First-principles data

| Compound | Space group | System | Method | Remark | Result |
|---|---|---|---|---|---|
| the gas-phase reaction Ga(hfac)3 + H2O → Ga(OH)(hfac)2 + Hhfac | - | hfac: hexafluoroacetylacetonato | r2SCAN-D4//PBE0-D3(BJ) | not checked against measurements; the saddle lies below the separated products; the barrier from the reactants' complex may be much higher | activation enthalpy at 298 K (one step, from separated reactants) 66.1 kJ/mol |
| bare Cu(111) | - | reaction WCl5 → WCl4* + Cl* (dissociative adsorption), 0.88 nm² cell | transition-state theory on r2SCAN+rVV10 | this method missed its lab check on barriers | log10 of the rate constant of crossing the barrier in s⁻¹ (from the adsorbed state, 100 °C) 9.6; log10 of the rate constant of crossing the barrier in s⁻¹ (from the adsorbed state, 200 °C) 10.3; log10 of the rate constant of crossing the barrier in s⁻¹ (from the adsorbed state, 300 °C) 10.7; log10 of the rate constant of crossing the barrier in s⁻¹ (from the adsorbed state, 400 °C) 11.0 |
| loss of F from Al(CH3CH(CH2)CH3)3F* to form Al(CH3CH(CH2)CH3)3* + F* on the IrAl(110) facet with a mixed aluminum–iridium top layer | - | - | rev-vdW-DF2 | this method missed its lab check; a bond is so stretched that an adsorbate may be little more than its pieces; the barrier may be far too high, as the path may not begin at the reactant's lowest pose | activation barrier from the adsorbed reactant 1.20 eV |
| gaseous HfCl4(NHMe2) | - | name: tetrachloro(dimethylamine)hafnium | ωB97M-V//ωB97X-D3(BJ) | - | Cl 3p share of the orbital emptied by vertical ionization 98 %; root-mean-square radius of the orbital emptied by vertical ionization 2.2 Å |
| otherwise H-saturated Si(001)(2×1) containing SB steps without rebonding | - | reaction SiH2Cl* + H* → SiH2* + HCl(g) (elimination from an adsorbed fragment; the group's Cl leaves with the other site's H) at two neighbouring atoms of a step's edge (Si-SiH2Cl and Si-H), 4.73 nm² cell | transition-state theory on RPBE//r2SCAN+rVV10 | not checked against measurements; a lower path may exist; the products lie above the transition state | log10 of the rate constant of crossing the barrier in s⁻¹ (400 °C) -6.4; log10 of the rate constant of crossing the barrier in s⁻¹ (600 °C) -2.0; log10 of the rate constant of crossing the barrier in s⁻¹ (800 °C) 0.8; log10 of the rate constant of crossing the barrier in s⁻¹ (1000 °C) 2.7 |
| monoclinic HfO2 | P21/c | F on O's site next to a vacancy of O, in its lowest form at each charge | HSE06 | the pair may not be bound; not checked against measurements | change in formation energy at a hydrostatic volume change of -1.5% (charge +3, Fermi level at the valence band top) 10 meV; change in formation energy at a hydrostatic volume change of +1.5% (charge +3, Fermi level at the valence band top) -59 meV; change in formation energy at -2% biaxial strain in the (001) plane (charge +3, Fermi level at the valence band top) -215 meV; change in formation energy at +2% biaxial strain in the (001) plane (charge +3, Fermi level at the valence band top) -48 meV; change in formation energy at -1% strain under uniaxial stress along [100] (charge +3, Fermi level at the valence band top) -82 meV; change in formation energy at +1% strain under uniaxial stress along [100] (charge +3, Fermi level at the valence band top) 69 meV |
| hydroxylated rutile SnO2(110), with 4.7 terminal OH and 4.7 bridging OH per nm², after adsorbing 4.7 HF per nm² | - | 1.29 nm² cell | r2SCAN+rVV10 | sensitive to the slab's thickness | highest occupied level of the slab's upper half (relative to vacuum) -7.35 eV; lowest unoccupied level of the slab's upper half (relative to vacuum) -5.05 eV |
| wurtzite GaN with In on 33.3% of the cation sites | - | (0001) film at +1% biaxial strain, one quasi-random Ga32In16N48 cell, single domain | LDA | not checked against measurements | piezoelectric constant e33 1.11 C/m²; piezoelectric constant e31 -0.44 C/m²; piezoelectric constant e15 -0.32 C/m²; piezoelectric constant e31,f of a clamped film -0.78 C/m² |